We ran finite-field PBEsol on those unreacted O-H bonds that were held in place (2 per cell) around the step O-H* + O-HfI3* → (O)2HfI2* + HI (earlier: HfI4 binds at O-H and loses I as HI) on a-SiO₂ surface at a coverage of 4.1 OH/nm² (simulation cell of 1.5 nm²) (remark: not checked against measurements; one small patch, and a learned potential made the glass; each bond is taken as a local mode) and found that its ΣI_IR of their stretches (before the step, E ∥ surface normal) is 19 km/mol.
We ran finite-field PBEsol on those unreacted Si-H bonds that were held in place (8 per cell) around the step Si2H6(g) → SiH3* + SiH3* (at two bonded surface atoms (bare Ge and bare Ge)) on otherwise H-passivated (110) surface of Si (simulation cell of 1.3 nm²) (remark: not checked against measurements; each bond is taken as a local mode) and found that its ΣI_IR of their stretches (before the step, E ∥ surface normal) is 57 km/mol.
When those unreacted O-H bonds that were held in place (1 per cell) around the step O-H* + O-HfCl3* → (O)2HfCl2* + HCl (earlier: HfCl4 binds at O-H and loses Cl as HCl) on amorphous HfO2 with 6.7 OH per nm² (1.2 nm² cell) is calculated with finite-field PBEsol (remark: not checked against measurements; one small patch, and a learned potential made the glass; the product may have lower forms; each bond is taken as a local mode), the ΣI_IR of their stretches (after the step, E ∥ surface normal) is 46 km/mol.